With vdW-DF-cx, we obtain for ZrSSe (P-6m2) (remark: doubtful) a density of states within about 0.2 eV of the Fermi energy of 0.238 states/eV per atom.

Calculations on cubic Cu1 Ni2 Sn1 (F-43m, No. 216) with GGA-PBEsol yield a density of states within about 0.2 eV of the Fermi energy of 0.546 states/eV per atom and a ⟨vF⟩ of 6.252 10⁵ m/s.